Calculated properties

[HSE06 (partly with r²SCAN force constants) + T-matrix and Boltzmann transport] 3C-silicon carbide (#216), Pb dopant on a C site (PbC), q = +3, S = 3/2, without phonon–carrier scattering, n_def = 1×10²⁰ cm⁻³ (remark: the same calculation in r2SCAN missed its lab check on dopants that give free carriers; the defect's scattering is probably a little low; leaves out scattering by the defect's spin or reorientation; from a small supercell, whose images affect the defect strongly): lattice thermal conductivity at 300 K (free paths limited by boundaries to 20 nm) = 28.3 W/(m K), lattice thermal conductivity at 300 K (free paths limited by boundaries to 100 nm) = 60.3 W/(m K), lattice thermal conductivity at 300 K (free paths limited by boundaries to 1000 nm) = 96.5 W/(m K)
[r²SCAN on r²SCAN+rVV10 geometries] Si(100)-(2×1), with one OH and one H on each dimer, and every OH on the same side of the row, C atom (in C4H12O4Ti; bonded to 3 H and O; C-O 1.42 Å) of reacted Ti(OMe)4 (turned into C4H13O5Ti (with OH from the slab, on Si)), coverage 0.85 per nm² (remark: the surface is metastable, as it has a lower form; other products may be lower): Bader charge of C (ground state) = 0.49 e, Bader charge of C (with the core hole, counting its charge) = -0.60 e, adsorbate's gain of Bader electrons with the core hole (which overstates the charge transfer) = 0.13
[rev-vdW-DF2] reaction ZrCp2Cl* → ZrCpCl* + (Cp)* on Si-terminated ZrSi2(021) (axes c < a < b) (remark: this method puts whole depositions too far uphill): reaction energy (each species adsorbed separately) = -0.49 eV
[rev-vdW-DF2] atomic I adsorbed on Ru/Si-terminated CsCl-type RuSi(110) precovered with 12.3 O per nm², in-plane cell area 0.97 nm² (remark: the surface itself rearranges; the layer rearranges into a lower form than its reference; the layer has a lower arrangement that the search missed; the search may have missed a lower arrangement of the layer; may include a further rebuilding of the surface): net Bader charge on the adsorbate = -0.19 e, work function change on adsorption = -0.11 eV, highest harmonic wavenumber of the adsorbate = 101 cm-1
[LAK on r²SCAN geometries] amorphous In-Zn mixed oxide with a molar In-to-Zn ratio of 1:3, O atom (bonded to 2 In and 2 Zn at 1.96 to 2.21 Å), defect-free, melt-quenched sample 5 (remark: such values missed their lab check; a learned potential made the glass): quadrupole coupling C_Q of ¹⁷O = -1.99 MHz
[r²SCAN+rVV10] InN(0001)-(2×2)-In_ad, clean surface, reaction NH2N(CH3)2(g) → NH2* + N(CH3)2* (dissociative adsorption; NH2 goes to the In rest atom and N(CH3)2 to the In adatom) at an adatom and the nearest rest atom (bare In and bare In), A = 1.30 nm² per surface cell (remark: this method missed its lab check on barriers; its electronic state is in doubt; the surface has already gained unpaired spins): activation barrier (from the adsorbed state) = 0.82 eV
[r²SCAN on HSE06 geometries] C (carbon) (#227), Hg on a lattice site (HgC), charge 0, spin 1, about C2v symmetry, nucleus: C with 3 C at 1.47 to 1.51 Å and 1 Hg at 1.91 Å, 3.14 Å from the atom with the most spin, mean of 2 alike: net spin on the atom (in its Voronoi cell) = 0.134 electrons
[HSE06] hafnon (hafnium silicate), N dopant on an O site paired with a B dopant on a Si site (NO–BSi), charge +3, spin 1/2, about C1 symmetry, nucleus: B with 4 O at 1.41 to 1.62 Å, part of the defect, 2.82 Å from the atom with the most spin: quadrupole coupling eQVzz/h of ¹¹B = -2.00 MHz, field-gradient asymmetry η = 0.56, net spin on the atom (in its Voronoi cell) = 0.000 electrons
[RPBE-D3//r²SCAN+rVV10] NF3 adsorption on GaN(0001) covered by NH2 on 0.75 and NH3 on 0.25 of the top Ga atoms, molecularly adsorbed at 0.95 per nm² (remark: not checked against measurements; the slab has an unscreened polarization field): adsorption energy (negative if bound) = -0.11 eV
[ωB97M-V/SMD//B3LYP-D4] Ge–Sn bond oxidation in GeF3-SnH3 (GeSn model cluster) by aqueous HO2⁻, stepwise oxidation mechanism, 3 additional explicit waters, etchant concentration 1 mol/L (remark: this method missed its lab check; no saddle was found, so a constrained structure stands in for it; in ωB97M-V/SMD it lies below a neighboring minimum, so is no barrier from that side): Gibbs energy of the first transition state relative to the separated reactants (Ge-O forms, 25 °C) = 50.8 kJ/mol
[harmonic transition-state theory on optB88-vdW//rev-vdW-DF2] the reaction AlI3* → AlI2* + I* on Al/Sc-terminated Al3Sc(111) precovered with 2.5 acac per nm², 2.03 nm² cell, acac: acetylacetonate (remark: the same calculation in rev-vdW-DF2 missed its lab check on clean surfaces' barriers; the layer rearranges into a higher form than its reference, and a lower one may exist; any barrier to entering the layer is left out; may be too fast, as any rise to the separated fragments isn't counted): log10 of the reaction probability per collision from the gas (300 °C, if the layer doesn't block it) = 0.0
[PBEsol on HSE06 geometries] monoclinic hafnia, In dopant on a Hf site paired with an In dopant on a Hf site (InHf–InHf), charge -1, spin 1/2, about C1 symmetry, nucleus: In with 7 O at 2.11 to 2.31 Å, part of the defect, 2.19 Å from the atom with the most spin, mean of 2 alike (remark: this charge is never the stable one; the isotropic part lacks core polarization): isotropic ¹¹⁵In hyperfine coupling a = -77.6 MHz, axial ¹¹⁵In hyperfine coupling b (A∥ = a + 2b) = -0.83 MHz
[r²SCAN molecular dynamics] reconstructed F-terminated a-Al2O3 surface, recoil ejection of O from the surface, O knocked outward at 0° to the surface normal, starting 1.41 Å below the highest atom, 3 O-Al bonds to the substrate, 1.11 nm² supercell at 0 K (remark: not checked against measurements; a learned potential made the glass; from the kinematics of one elastic head-on hit from behind, so not a sputtering threshold): minimum He ion energy to give the threshold recoil = 19.4 eV, minimum Ne ion energy to give the threshold recoil = 12.6 eV, minimum Ar ion energy to give the threshold recoil = 15.2 eV, minimum Kr ion energy to give the threshold recoil = 23.0 eV, minimum Xe ion energy to give the threshold recoil = 32.0 eV, minimum electron energy to give the threshold recoil = 83.6 keV
[r2SCAN] amorphous Ga-Zn mixed oxide with a molar Ga-to-Zn ratio of 5:1, 12 O atoms (those within 4 Å of the defect) at an O vacancy holding one H (charge +1; as H on metal; the missing O was bonded to 2 Ga and 1 Zn; nearest metals Ga at 2.0 Å, Ga at 2.0 Å, Zn at 2.6 Å, Ga at 3.1 Å and Ga at 3.3 Å) (remark: not checked against measurements; a learned potential made the glass; without the cell's charged background, about 0.2 eV higher per unit of positive charge): mean initial-state O 1s binding-energy shift (relative to the same atoms without the defect) = 0.17 eV
[PBEsol on HSE06 geometries] cubic yttria (#206), Hf dopant on an Y site paired with a Ca dopant on an Y site (HfY–CaY), charge +1, spin 1/2, on the Y site with 6 O at a mean 2.28 Å and the Y site with 6 O at a mean 2.28 Å, about C1 symmetry, nucleus: Y with 6 O at 2.17 to 2.53 Å, 2.53 Å from the atom with the most spin (remark: the isotropic part lacks core polarization): isotropic ⁸⁹Y hyperfine coupling a = 6.24 MHz, axial ⁸⁹Y hyperfine coupling b (A∥ = a + 2b) = -1.30 MHz
[r²SCAN+rVV10//rev-vdW-DF2] HCHO(ads) → CH2(ads) + O(ads) on Ir(111) at a Cl precoverage of 7.8 nm⁻², in-plane cell area 1.03 nm² (remark: the same calculation in rev-vdW-DF2 missed its lab check on clean surfaces' barriers; the barrier may be too high, as the path starts above the reactants' lowest state; the search may have missed a lower arrangement of the layer; a lower path, on which other bonds change too, may exist): energy of the transition state relative to the gas-phase reactant = 1.82 eV, energy of the transition state less that on the clean surface, both relative to the gas = 2.12 eV